Q: What does r²SCAN+rVV10 give for a surface Si atom (bonded to 3 Si, and to Cl of the adsorbate; 2.1 Å below the adsorbate-free surface's top heavy atom) beside reacted ClF3 (split into Cl (on Si) and 3 × F (on Si)) on Si(110), with one H on each top Si atom (coverage 0.80 per nm²) (remark: other products may be lower)?
A: The minimum Si–Si bond length is 2.33 Å, the max. Si-Si bond distance is 2.34 Å and the substrate–adsorbate bond distance d(Si–Cl) is 2.09 Å.